First-principles data

| compound | symmetry | theory | remark | energy of mixing ΔE_mix (reference states: NiAl and NiMn, both in space group Pm-3m) [meV/atom] |
|---|---|---|---|---|
| Ni4Mn3Al intermetallic | Im-3m, cubic | WC | doubtful: it includes the strain energy of another functional's geometry | -3.558 |